Calculated properties

r2SCAN+rVV10 on rescaled rev-vdW-DF2 geometries run on one As atom filling a single Ti vacancy 3.1 Å beneath the Si/Ti-terminated (210) facet of TiSi, lattice parameters b < c < a, As relaxed off-site (remark: the same calculation in rev-vdW-DF2 missed its lab check on pure metals) finished: substitution energy (As taken from gaseous AsH3 minus 3/2 H2, Ti returned to solid Ti) = 3.00 eV, segregation energy (from the like site 5.1 Å deep, negative if this site is favored) = -0.66 eV
r2SCAN run on TiC (space group Fm-3m, no. 225), P bound to the C vacancy (remark: not checked against measurements; the lowest interstitial has a host atom off its site, which may take a high barrier to reach; in the undisturbed crystal it would dissolve less, bind to vacancies more strongly and perhaps move faster) finished: log10 of the vacancies per host atom needed to trap half of the P (100 °C) = -52.7, log10 of the vacancies per host atom needed to trap half of the P (400 °C) = -28.7, log10 of the vacancies per host atom needed to trap half of the P (800 °C) = -17.6
r2SCAN+rVV10 run on Mg-Mo co-doped m-HfO2 (P21/c), 3.12 cat% Mg and 3.12 cat% Mo, zero stress, one Hf30MgMoO64 special quasirandom structure (SQS) (remark: not checked against measurements) finished: mean optical permittivity = 4.70
HSE06 on r2SCAN geometries run on indium gallium oxide (amorphous, 3 In per 1 Ga), O atom (bonded to 2 In and 2 Ga at 1.99 to 2.14 Å), pristine structure from quench run 8 (remark: such values missed their lab check; a learned potential made the glass) finished: quadrupole coupling C_Q of ¹⁷O = -0.98 MHz
PBEsol ΔSCF on HSE06 geometries run on amorphous HfO2 film on amorphous InGaZn4O7, O atom (bonded to 2 Zn at 2.04 to 2.12 Å, 1 Hf at 2.06 Å and 1 In at 2.34 Å; 2.3 Å from the defect's centre; 1.0 Å into the amorphous InGaZn4O7 from the interface) at an O vacancy (charge 0; 0.6 Å into the amorphous InGaZn4O7 from the interface) in a stack (remark: atoms' shifts narrowly missed their lab check; one small model of the interface) finished: core-level O 1s binding-energy shift (relative to the same atom without the defect) = 0.33 eV, initial-state part of the O 1s shift (relative to the same atom without the defect) = 0.47 eV, final-state (screening) part of the O 1s shift (relative to the same atom without the defect) = -0.14 eV
r2SCAN+rVV10 run on H/In0.5Ga0.5P(001)-2×2, band of the rock of CH3 bonded to Zn (2 modes per cell) at the reacting site after the step Zn(CH3)2(g) + H* → ZnCH3* + CH4(g) (at a surface P atom; with one H on each dimer), cell covering 1.3 square nanometres (remark: the product may have lower forms) finished: harmonic wavenumber of the band's lowest mode = 682 cm-1, harmonic wavenumber of the band's highest mode = 690 cm-1
rev-vdW-DF2//r2SCAN+rVV10 run on HF adsorbed at 0.5 nm⁻² on fluorinated bixbyite Y2O3(111) bearing 3.1 bridge-bonded F per nm², simulation cell with a 1.94 nm² cross-section parallel to the surface finished: shift of the vacuum level from the unmodified surface (against the potential deep in the slab) = -0.29 eV
r2SCAN run on excess Ru atom in non-crystalline Ge2As3Se5, charge state +1, averaged over the lowest-energy site in each cell (remark: a learned potential made the glass; the guest binds to a flaw of the glass in some cells) finished: Bader charge of Ru = 0.17 e, net spin moment = 1 μB
PBEsol ΔSCF on r2SCAN+rVV10 geometries run on AlN(0001) with a 3:4 ratio of adsorbed F to top-layer Al, Al atom (bonded to 3 Cl, and to 2 F of the surface) of intact adsorbed AlCl3, coverage 1.00 × 10¹⁴ cm⁻² (remark: not checked against measurements; the slab has an unscreened polarization field; partly dissociated, with a bond stretched by over 18%; at best metastable, as a reacted form is lower; a bond of the surface opens) finished: core-level Al 2p3/2 binding-energy shift (relative to Al bonded to 3 Cl in gaseous AlCl3) = -0.26 eV
HISS run on hexagonal GaN, Mg–Be complex (MgGa–BeGa), spin magnetic moments of 0 and 1 μB in charge states 0 and -1, respectively (remark: one charge is never the lowest (negative U); the spin is unsure; one vibration describes it poorly; from an extrapolated curve; such values missed their lab check) finished: Huang Rhys factor (charge 0, from the geometry of charge -1) = 25, Huang Rhys factor (charge -1, from the geometry of charge 0) = 72
r2SCAN with HSE06 band edges run on yttrium aluminum garnet (Y3Al5O12), substitutional Ce on the Y site (CeY) (remark: a further charge may be stable; not checked against measurements) finished: highest stable charge = 1 e
r2SCAN ΔSCF on r2SCAN+rVV10 geometries run on germanium (100) surface in the 2×1 reconstruction with one hydrogen atom bonded to each dimer atom, N atom (in C6H18N3Sn; bonded to 2 C and Sn; one of 3 alike) of the adsorbed product of the step Ge-H* + Sn(NMe2)4 → Ge-Sn(NMe2)3* + HNMe2, coverage 0.78 × 10¹⁴ cm⁻² (remark: not checked against measurements; the product may have lower forms) finished: core-level N 1s binding-energy shift (relative to N bonded to 2 C and Sn in gaseous Sn(NMe2)4) = -1.23 eV, initial-state part of the N 1s shift (relative to N bonded to 2 C and Sn in gaseous Sn(NMe2)4) = 0.12 eV, final-state (screening) part of the N 1s shift (relative to N bonded to 2 C and Sn in gaseous Sn(NMe2)4) = -1.35 eV
harmonic transition-state theory on optB88-vdW//rev-vdW-DF2 run on reaction Zr(CH2)(CH3)Cp2* → Zr(CH3)Cp2* + CH2* on Al-terminated D023-ZrAl3(110) (remark: the same calculation in rev-vdW-DF2 missed its lab check on barriers; the barrier may be too low, as DFT didn't follow the whole path) finished: log10 of the forward rate constant in s⁻¹ (200 °C) = 1.2, log10 of the forward rate constant in s⁻¹ (300 °C) = 3.3, log10 of the forward rate constant in s⁻¹ (400 °C) = 4.8, log10 of the backward rate constant in s⁻¹ (300 °C, per site at unit coverages) = 1.2
r2SCAN run on substitutional Mo on the Si site at the Si-terminated CoSi2(111)/Ru(0001) coincidence interface, substitution on the most open Si site at one solute atom per 0.86 nm², 7:13 surface-cell supercell, twisted 5.2°, Ru strained by 2% and 2% (remark: not checked against measurements; an idealized interface, with no sites tried inside the Ru) finished: segregation energy from a substitutional site in bulk CoSi2 (negative if bound) = 0.02 eV
PBEsol (partly with r2SCAN force constants) + T-matrix run on zinc-blende InP (space group F-43m, no. 216), substitutional Ge on the In site (GeIn), q = +1 (remark: not checked against measurements; the defect's scattering is probably a little low; a charged defect's resonance can depend on the cell's size) finished: lowest resonant phonon-scattering frequency (sharp or broad, from the scattering phase shifts) = 2.8 THz
ωB97M-V/SMD//B3LYP-D4 run on second saddle point along the reaction coordinate for Si–Ge cleavage by OH⁻ in water (SiGe modeled as a SiH2(GeH3)-GeH3 cluster), 1 further explicit water, etchant at 1 mol/L, associative path; at this point: Si-Ge breaks finished: Si-Ge Wiberg bond order (bond to the leaving group) = 0.42, intrinsic atomic orbital charge on the central Si = 0.76 e, intrinsic atomic orbital charge on the leaving Ge = -0.19 e
LAK on r2SCAN geometries run on amorphous In-Zn oxide (In:Zn = 2:1), O atom (bonded to 2 In and 2 Zn; 3.08 Å from the defect) at an O vacancy holding one H (charge -1; as H on metal; the missing O was bonded to 3 In and 1 Zn; nearest metals In at 1.8 Å, In at 2.3 Å, Zn at 2.7 Å, In at 3.7 Å and In at 3.8 Å) (remark: such values missed their lab check; a learned potential made the glass; it may ionize in a larger cell; metals trap two of the electrons, and in HSE06 such forms are almost never as stable as charge +1) finished: quadrupole coupling C_Q of ¹⁷O = 3.42 MHz
r2SCAN run on amorphous In-Ga-Zn oxide (In:Ga:Zn = 4:2:3), Zn atom (bonded to 5 O; 3.58 Å from the defect) at an O vacancy holding one H (charge -1; as H on metal; the missing O was bonded to 1 In, 1 Ga and 1 Zn; nearest metals Ga at 1.8 Å, Zn at 2.5 Å, In at 2.6 Å, Zn at 3.0 Å and In at 3.5 Å) (remark: such values missed their lab check; a learned potential made the glass; it may ionize in a larger cell; metals trap two of the electrons, and in HSE06 such forms are almost never as stable as charge +1; the sign means little, as η is near 1) finished: quadrupole coupling C_Q of ⁶⁷Zn = -12.6 MHz, field-gradient asymmetry η = 0.91
rev-vdW-DF2 run on CH2 adsorbed on Al-terminated Al3Ti(110) precovered with 8.6 CH3 per nm², 1.4 nm² cell (remark: the surface itself rearranges; the layer rearranges into a lower form than its reference; an adsorbed state may be short-lived; the layer has a lower arrangement that the search missed; the layer is metastable) finished: shortest bond from adsorbate C to surface Al = 2.02 Å, shortest bond from adsorbate C to surface Ti = 2.13 Å, shortest bond from adsorbate H to surface Ti = 2.00 Å, longest C-H bond length within the adsorbate = 1.14 Å
r2SCAN+rVV10 run on (101)-oriented alpha-cristobalite SiO2 with 4.9 Q3 Si-OH surface sites per nm², band of the bend of OH bonded to Si (2 modes per cell) at the reacting site after the step O-MoCl4* + SiH4 → O-MoHCl3* + SiH3Cl (earlier: MoCl5 binds at O-H and loses Cl as HCl), cell covering 1.6 square nanometres (remark: such values missed their lab check in r2SCAN+rVV10; noisy force constants; the product may have lower forms) finished: harmonic wavenumber (intensity-weighted mean) = 868 cm-1
RPBE//rev-vdW-DF2 run on the reaction Mo(CH2CHCH2)Cp(CO)2* → Mo(CH2CHCH2)(CO)2* + (Cp)* on Mo(321) precovered with 10.8 O per nm², 1.67 nm² cell (remark: the barrier may be far too high, as the path may not begin at the reactant's lowest pose; the layer rearranges into a higher form than its reference, and a lower one may exist; the path may rise further; any barrier to entering the layer is left out; only an estimate, as no saddle converged) finished: energy of the transition state relative to the gas-phase reactant = 3.49 eV
r2SCAN + T-matrix and Boltzmann transport run on beta-Ga2O3, substitutional Be on the Ga site (BeGa), q = +1 defects at 1x10^20 cm^-3 on fourfold (tetrahedral) Ga sites, ignoring scattering from mobile carriers (remark: this method missed its lab check on dopants that give free carriers; the defect's scattering is probably a little low) finished: mean phonon-defect scattering rate from the force-constant change alone (1.5 THz) = 8.9 ns⁻¹, mean phonon-defect scattering rate from the force-constant change alone (2 THz) = 51 ns⁻¹, mean phonon-defect scattering rate from the force-constant change alone (3 THz) = 77 ns⁻¹, mean phonon-defect scattering rate from the force-constant change alone (4 THz) = 87 ns⁻¹, mean phonon-defect scattering rate from the force-constant change alone (6 THz) = 100 ns⁻¹
ωB97M-V/SMD//B3LYP-D4 run on second activated complex formed as water breaks the Ge–Si bond of GeH(SiH3)2-SiH3 (a cluster mimicking SiGe) with the help of NH3 in an aqueous medium, 3 further explicit waters, etchant at 1 mol/L, direct path with no adduct; at this point: H transfer finished: intrinsic atomic orbital charge on the central Ge = 0.46 e, intrinsic atomic orbital charge on the leaving Si = 0.01 e
r2SCAN+rVV10 run on Au(111) slab, initially bare, with Cl surface coverage of 1.1 atoms per square nanometre, removal of one surface atom as Au(g), simulation cell with a 0.87 nm² cross-section parallel to the surface (remark: not checked against measurements; an upper bound) finished: removal energy (at the easiest site found, with any ligands taken from the surface) = 4.27 eV